With HISS, we obtain for interstitial hydrogen near the interface between Si₃N₄ and Si(001) (0.5 Å into the Si from interface 1, bonded to 1 N at charge +1, bonded to 2 Si at charge -1) (remark: one site in one model; a metastable level in HSE06; the H stays a proton, with its electrons on the stack's own atoms; the same calculation in HSE06 missed its lab check) a (0/-1) charge transition level above the Si VBM of 1.11 eV.

With HSE06, we obtain for an O vacancy near the interfaces of Hf₀.₅Zr₀.₅O₂ over SiO₂ on Si(001) (0.9 Å into the amorphous Hf0.5Zr0.5O2 from interface 3, the second interface of SiO2 with Hf0.5Zr0.5O2, at a site bonded to 1 Si + 2 Zr) (remark: one site in one model; one charge is only metastable; the glass itself may hold the carrier; this method missed its lab check) a (0/-1) charge transition level above the Si VBM of 1.31 eV, an EC − Et (0/-1, Si) of -0.19 eV, a (0/-1) charge transition level above the VBM of amorphous Hf₀.₅Zr₀.₅O₂ of 4.59 eV, an EC − Et (0/-1, a-Hf₀.₅Zr₀.₅O₂) of 0.72 eV, a (0/-1) charge transition level above the VBM of amorphous SiO₂ of 5.17 eV and an EC − Et (0/-1, a-SiO₂) of 2.30 eV.

With HISS, we obtain for a Si dangling bond (backed by two Si and one O) with P in place of the Si near the interface of Al2O3 on Si(001) (0.6 Å into the Si from interface 1, the upper (001) face of Si against Al2O3) (remark: one site in one model; the defect moves or rebonds away from this site; the same calculation in HSE06 missed its lab check) a (-1/-2) charge transition level above the Si VBM of 0.99 eV.

Calculations on a Si dangling bond (backed by three O) near the interface of SiO2 on Si(111) (model 2) (1.2 Å into the amorphous SiO2 from interface 1) with r2SCAN (remark: one site in one model; one charge is only metastable; a nearby site is lower; a lower state of another sort isn't counted; the same calculation in HSE06 missed its lab check) yield a (0/-1) charge transition level above the Si VBM of 1.30 eV.

Calculations on a Si dangling bond (backed by three Si, a centre of the Pb family) near the interface of HfO2/SiO2 on Si(110) (0.8 Å into the Si from interface 1, the upper (110) face of Si against SiO2) with r2SCAN (remark: one site in one model; the same calculation in HSE06 failed its lab check) yield a (0/-1) charge transition level above the Si VBM of 0.66 eV.

With r2SCAN, we obtain for near-interfacial nitrogen vacancy in the Si₄O₅N₂/Si(001) system (4.1 Å into the amorphous Si4O5N2 from interface 1, at a site bonded to 3 Si) (remark: one site in one model; a metastable level in HSE06; the defect moves or rebonds away from this site; includes a wider rearrangement of the stack; the same calculation in HSE06 missed its lab check) a (+1/0) charge transition level above the Si VBM of 0.63 eV.

Calculations on the H-decorated O vacancy close to the interface of HfO₂ on Si(001) (0.3 Å into the amorphous HfO2 from interface 1, the upper (001) face of Si against HfO2) with HSE06 (remark: one site in one model; one charge is only metastable; the passivant doesn't stay bonded at the defect; the defect moves or rebonds away from this site; includes a wider rearrangement of the stack; this method missed its lab check) yield a (+3/+2) charge transition level above the Si VBM of 1.29 eV.

Calculations on an N dangling bond (backed by two Si) near the interface of Si₂N₂O on Si(001) (0.4 Å into the amorphous Si2N2O from interface 1) with r2SCAN (remark: one site in one model; one charge is only metastable; the defect moves or rebonds away from this site; a nearby site is lower; a lower state of another sort isn't counted; the same calculation in HSE06 missed its lab check) yield a (0/-1) charge transition level above the Si VBM of 1.33 eV.

With HSE06, we obtain for a Si vacancy near the interface of pseudomorphic Si₀.₇₅Ge₀.₂₅ on Si(001) (0.7 Å into the Si0.75Ge0.25 from interface 1, at a site bonded to 1 Ge + 3 Si) (remark: one site in one model; this method missed its lab check) a (-1/-2) charge transition level above the Si VBM of 0.95 eV and an EC − Et (-1/-2, Si) of 0.17 eV.